First-principles data

Sn5Ge4Si (space group Cm)
functional: LDA
density of states within about 0.2 eV of the Fermi level: 0.073 states/eV per atom
shear modulus (Hill average): 37.97 GPa
Young's modulus (Hill average): 93.34 GPa
Poisson's ratio (Hill average): 0.229
Vickers hardness (empirical estimate): 5.733 GPa
longitudinal speed of sound in a polycrystal: 4.370 km/s

Ge1 Hf1 Si3 Ti3 (space group Pm), biaxially strained by +1.2% in the (010) plane
functional: GGA-PBE
density of states within about 0.2 eV of the Fermi level: 0.328 states/eV per atom
energy relative to the unstrained cell: 3.401 meV/atom
mean in-plane stress, positive in tension: 2.889 GPa

Ce1 Ga6 Pd1 (space group P4/mmm)
functional: GGA-PBE
remark: doubtful
density of states within about 0.2 eV of the Fermi level: 1.006 states/eV per atom
spin polarisation near the Fermi level: 59.03 %

P1 Zn1 Zr1 (space group P-62m)
functional: PBE+rVV10L
density of states within about 0.2 eV of the Fermi level: 0.584 states/eV per atom

B2 Ga2 N3 Sb1 (space group Pmm2)
functional: LDA
remark: doubtful
density of states within about 0.2 eV of the Fermi level: 0.049 states/eV per atom

Fe2Pt3 (space group R-3m), -1.5% biaxial strain in the (0001) plane, other dimensions held
functional: LDA
density of states within about 0.2 eV of the Fermi level: 1.231 states/eV per atom
spin polarisation near the Fermi level: 0.50 %
largest spin moment on one atom: 2.140 μB
energy relative to the unstrained cell: 11.17 meV/atom
mean in-plane stress, positive in tension: -9.239 GPa

Co3 Ge1 Pd1 Si3 (space group R3)
functional: RPBE
density of states within about 0.2 eV of the Fermi level: 0.442 states/eV per atom

Hf1 S6 Sn1 Ta1 (space group P3m1), under 4 GPa
functional: LDA
density of states within about 0.2 eV of the Fermi level: 0.249 states/eV per atom

C4 Ge1 Si4 Sn1 (space group P3m1), biaxially strained by -1% in the (10-10) plane
functional: GGA-PBEsol
density of states within about 0.2 eV of the Fermi level: 0.138 states/eV per atom
energy relative to the unstrained cell: 2.611 meV/atom
mean in-plane stress, positive in tension: -3.172 GPa

NbNiAl2 (space group I-4m2)
functional: r²SCAN
density of states within about 0.2 eV of the Fermi level: 0.820 states/eV per atom
mean Fermi velocity: 3.067 10⁵ m/s

Li3 Te3 Tl1 (space group Pm-3m), biaxially strained by +1% in the (111) plane
functional: GGA-PBE
density of states within about 0.2 eV of the Fermi level: 0.440 states/eV per atom
energy relative to the unstrained cell: 0.527 meV/atom
mean in-plane stress, positive in tension: 0.249 GPa

tantalum diselenide (TaSe2) (space group R-3m), in the unit cell of TaS2
functional: vdW-DF2
density of states within about 0.2 eV of the Fermi level: 0.578 states/eV per atom
mean Fermi velocity: 4.648 10⁵ m/s

Mo1 N2 Nb1 (space group P-6m2), in the unit cell of WMoN2
functional: optB88-vdW
density of states within about 0.2 eV of the Fermi level: 0.387 states/eV per atom

P1 Pb1 S1 Y1 (space group P4/mmm), biaxially strained by -1.5% in the (001) plane
functional: GGA-PBE
remark: doubtful
density of states within about 0.2 eV of the Fermi level: 0.046 states/eV per atom

A15-type V3Ge, uniaxial strain ε = +1% along [111]
functional: TPSS
density of states within about 0.2 eV of the Fermi level: 1.508 states/eV per atom

3R-CaSi2 (space group R-3m), +2.4% biaxial strain in the (0001) plane
functional: PW91
density of states within about 0.2 eV of the Fermi level: 0.237 states/eV per atom
mean Fermi velocity: 4.146 10⁵ m/s